Calculated properties

compound, space group, system, method, remark, result
W5Si3, I4/mcm, -, DFT-PBEsol, -, net magnetization 0.00 μ_B/atom
NaPrF4, "P1, No. 1", -, r2SCAN+rVV10, -, average volume per atom 13.3 Å³ per atom
LaTi2Rh2, I4/mmm, -, DFT-r2SCAN, -, K0 117 GPa
Ba2Cu2S3, "C2/m, No. 12", -, r2SCAN+rVV10, -, computed lowest direct bandgap 1.20 eV
X2-scandium monosilicate, -, Zn_i, "the study of a defect (r2SCAN, against HSE06's band edges)", -, "energy of formation of the defect with the Fermi energy at the gap centre, in the growth limit that favours it 1.49 eV; interstitial formation energy at mid-gap (elemental reference) 1.49 eV"
CuSb2As, "P4mm, No. 99", -, DFT-r2SCAN, -, average volume per atom 22.2 Å³ per atom
LaCo8Si5, "I4/mcm, No. 140", (101) facet, DFT-r2SCAN, -, surface energy per unit area 2.08 J/m^2
Sr2H2Te, "I4/mmm, No. 139", (001) facet, DFT-r2SCAN, -, surface energy per unit area 0.58 J/m^2
Ti3Ge, "P42/n, No. 86", -, DFT-r2SCAN, -, net magnetization 0.00 μ_B/atom
kesterite Ag2ZnSnTe4, -, -, DFT-r2SCAN, -, K0 43 GPa
KLiTe, "P4/nmm, No. 129", -, DFT-r2SCAN, -, density 3.20 g/cm^3; E_hull (compound itself excluded from the hull) -57 meV per atom; cohesive energy 2.83 eV per atom
cubic spinel cadmium indium oxide, -, (100) facet, "PET-MAD, on structures that it relaxed and DFT didn't", "on (100), O next to In, H to In and O", "dissociation barrier of adsorbed H2O (MLIP, on MLIP-relaxed structures) 0.80 eV; energy of the H2O dissociation transition state, optimised and evaluated with a machine-learned interatomic potential -0.58 eV"
Sc6Cu2Al, "Immm, No. 71", -, r2SCAN+rVV10, -, rigidity modulus 36 GPa; modulus of elasticity 94 GPa
Y6Pd2Zn, "Immm, No. 71", neutral V_Zn, DFT-r2SCAN, -, change in total supercell magnetisation on introducing a vacancy 0.00 Bohr magnetons
InVO2, "C2/m, No. 12", -, r2SCAN+U, -, K0 138 GPa
higher manganese silicide Mn4Si7, -, N_i, DFT-r2SCAN, "for that concentration alone, with the framework broken", binding energy of an extra nitrogen atom to the host lattice -1.83 eV
Mg40Zn7GeN32, Imm2, -, r2SCANh, -, average volume per atom 12.2 Å³ per atom
BaTiTeO6, P312, -, DFT-r2SCAN, -, density 4.98 g/cm^3; E_hull (compound itself excluded from the hull) -45 meV per atom; cohesive energy 5.35 eV per atom
Hf3ZrO, "C2/m, No. 12", -, DFT-r2SCAN, -, average volume per atom 18.5 Å³ per atom
Zr2BN, "Cmcm, No. 63", Pd_i, DFT-r2SCAN, "with one B atom pushed out of its site, with the framework broken", binding energy of an extra palladium atom to the host lattice -3.22 eV
Sr2Ca2Bi2O, "I4/mmm, No. 139", -, DFT-r2SCAN, no self-trapped carrier was found, self-trapped hole (STH) binding energy 0.00 eV
Hf2TcRh, P4/mmm, -, DFT-r2SCAN, -, rigidity modulus 87 GPa; modulus of elasticity 227 GPa
Bi3AlTa12O36, "Cm, No. 8", -, HSEsol, -, average volume per atom 12.9 Å³ per atom
HfZr15O32, "P1, No. 1", -, r2SCAN0, -, computed bandgap 6.61 eV